At the HSE06-D3(BJ)//r²SCAN+rVV10 level, the reaction O-H* + AlH3(NEtMe2) → O-AlH2(NEtMe2)* + H2 (first ligand exchange) on α-cristobalite SiO2(101) with 4.9 single silanols per nm² (1.63 nm² cell) (remark: r2SCAN+rVV10 missed its lab check on barriers) shows a reaction barrier with respect to the adsorbed initial state of 0.51 eV, an E(TS) − E(separated reactants) of -0.45 eV and an E(TS) − E(adsorbed products) of 1.81 eV.
At the HSE06-D3(BJ)//r²SCAN+rVV10 with a CCSD(T) cluster correction level, the etch step (*Si)(*SiH)2SiI + HI(g) → (*SiH)2SiI2 + *SiH (HI breaking the Si-Si back bond) on Si(110), with one H on each top Si atom (1.25 nm² cell) (remark: r2SCAN+rVV10 missed its lab check on barriers) shows an activation energy E_a with respect to the adsorbed reactant state of 2.77 eV, a ΔE‡ measured from the separated reactants of 2.54 eV, a ΔE‡_rev of 2.83 eV and an overall E_a (max. rise from any state to a later state) of 2.77 eV.
At the r²SCAN+rVV10 level, the reaction H* + H* → H2(g) (recombinative desorption) at the two atoms of the upper terrace's last dimer (Si-H and Ge-H) on H-covered Si(001)-2×1 with rebonded SB steps (4.73 nm² cell) (remark: this method missed its lab check on barriers) shows an E_a of 2.21 eV and a reverse activation barrier measured from the adsorbed final state of 0.45 eV.
According to rev-vdW-DF2//r²SCAN+rVV10, the ligand transfer F* + NbCl5 → Cl* + NbFCl4, which hands Cl to a top Al atom (originally bonded to 6 F) on six-coordinate site of α-AlF₃(01-12) (cell area 1.92 nm²) (remark: r2SCAN+rVV10 missed its lab check on barriers; a higher saddle may lie on the way; a lower path may exist) has an energy barrier from the adsorbed state of 1.18 eV, an energy of the TS referenced to the separated reactants of -0.28 eV and a reverse reaction barrier with the products still adsorbed of 0.95 eV.
At the RPBE//r²SCAN+rVV10 level, the reaction O-H* + BCl3 → O-BCl2* + HCl (first ligand exchange) on hydroxylated wurtzite ZnO(10-10), with 3.0 terminal OH, 3.0 bridging OH and 3.0 H2O per nm² (1.34 nm² cell) (remark: r2SCAN+rVV10 missed its lab check on barriers; other bonds change too; the saddle covers only part of the step) shows an energy barrier measured from the adsorbed state of 0.45 eV and an apparent barrier referenced to separated reactants of -0.15 eV.
At the rev-vdW-DF2//r²SCAN+rVV10 level, the reaction SiH3Cl(g) → SiH2Cl* + H* (dissociative adsorption; SiH2Cl goes to the Ge rest atom and H to the Ge adatom) at an adatom and the nearest rest atom (bare Ge and bare Ge) on bare Ge(111)-(2×2) surface with adatoms (surface supercell of 1.66 nm²) (remark: r2SCAN+rVV10 missed its lab check on barriers) shows an energy barrier measured from the adsorbed state of 0.72 eV, an apparent barrier referenced to separated reactants of 0.41 eV, a backward reaction barrier of 0.40 eV and an energetic span of the reaction path (largest rise from any state to a later one) of 0.72 eV.
According to RPBE//r²SCAN+rVV10, the reaction Si-N-H* + AlMe3 → Si-N-AlMe2* + CH4 (next cycle's ligand exchange; following N-H* + SiCl4 → N-SiCl3* + HCl and then N-SiCl3* + NH3 → N-SiCl2(NH2)* + HCl and then N-SiCl2(NH2)* + NH3 → N-SiCl(NH2)2* + HCl and then N-SiCl(NH2)2* + NH3 → N-Si(NH2)3* + HCl; the grafted Si is bonded to one NH of the surface) on β-Si₃N₄(0001) functionalized with 6.0 NH₂ and 6.0 NH per square nanometer (simulation cell of area 1.50 nm²) (remark: r2SCAN+rVV10 missed its lab check on barriers) has a reaction barrier with respect to the adsorbed initial state of 1.12 eV, an E(TS) − E(separated reactants) of 0.56 eV and an E(TS) − E(adsorbed products) of 1.55 eV.
According to HSE06-D3(BJ)//r²SCAN+rVV10, the reaction O-H* + (O)2HfCl2* → (O)3HfCl* + HCl (later ligand exchange; following O-H* + HfCl4 → O-HfCl3* + HCl and then O-H* + O-HfCl3* → (O)2HfCl2* + HCl; the grafted Hf is bonded to two O and one OH of the surface) on hydroxylated α-Al₂O₃(0001) with 15.3 bridging OH/nm² (surface supercell of 1.37 nm²) (remark: r2SCAN+rVV10 missed its lab check on barriers; a lower path may exist; may be largely strain; the saddle may be that of another motion) has an E_a of 2.00 eV and a ΔE‡_rev (referenced to an intermediate) of 0.10 eV.